First-principles data

r2SCAN predicts that a Zn atom (with a share of the trapped electrons; neighbours O at 2.02, 2.05 and 2.19 Å; nearest metal Zn at 2.45 Å; 3.25 Å from the defect) at an O vacancy holding one H (charge -1; as H on metal; the missing O was bonded to 2 Ga and 1 Zn; nearest metals Ga at 1.6 Å, Zn at 2.0 Å, Ga at 2.9 Å, Zn at 3.0 Å and Zn at 3.3 Å) in amorphous oxide of Ga and Zn in the atomic ratio 1:5 (remark: such values missed their lab check; a learned potential made the glass; metals trap two of the electrons, and in HSE06 such forms are almost never as stable as charge +1) has a QCC C_Q for Zn-67 of 20.5 MHz and a quadrupolar asymmetry parameter ηQ of 0.80.
HSE06 on r2SCAN geometries predicts that a Zn atom (bonded to 3 O and 1 H; to 4 O without the defect; 1.79 Å from the defect) at an O vacancy holding one H (charge +1; as H on metal; the missing O was bonded to 4 Zn; nearest metals Zn at 1.9 Å, Zn at 1.9 Å, Zn at 2.1 Å, Zn at 2.6 Å and Zn at 3.2 Å) in amorphous oxide of In and Zn in the atomic ratio 1:5 (remark: such values missed their lab check; a learned potential made the glass) has a QCC C_Q for Zn-67 of -23.9 MHz.
HSE06 on r2SCAN geometries predicts that a Zn atom (bonded to 5 O; 3.29 Å from the defect) at an O vacancy holding one H (charge +1; as H on metal; the missing O was bonded to 1 Ga and 2 Zn; nearest metals Ga at 1.7 Å, Zn at 1.9 Å, Zn at 3.3 Å, Zn at 3.3 Å and Ga at 3.3 Å) in amorphous oxide of Ga and Zn in the atomic ratio 1:2 (remark: such values missed their lab check; a learned potential made the glass) has a QCC C_Q for Zn-67 of -18.7 MHz.
LAK on r2SCAN geometries gives a Zn atom (with a share of the trapped electrons; neighbours O at 2.00, 2.00 and 2.15 Å; nearest metal Zn at 2.35 Å; 3.92 Å from the defect) at interstitial H (charge -1; as a hydroxyl; nearest metals Zn at 2.2 Å, In at 2.5 Å, Zn at 2.5 Å, Zn at 2.6 Å and Zn at 2.7 Å) in amorphous oxide of In and Zn in the atomic ratio 1:2 (remark: such values missed their lab check; a learned potential made the glass; it may ionize in a larger cell; metals trap two of the electrons, and in HSE06 such forms are almost never as stable as charge +1; includes a lasting rearrangement of the glass; the sign means little, as η is near 1) a QCC C_Q for Zn-67 of 20.2 MHz and a quadrupolar asymmetry parameter ηQ of 0.90.